When the Rh_Al defect in zinc-blende AlAs is calculated with r2SCAN meta-GGA, the distance from the Rh atom to its nearest neighbour, As (charge +2) is 2.40 Å, the displacement of the Rh atom from the lattice site (charge +2) is 0.07 Å, the distance from the Rh atom to its nearest neighbour, As (charge +1) is 2.41 Å and the displacement of the Rh atom from the lattice site (charge +1) is 0.03 Å.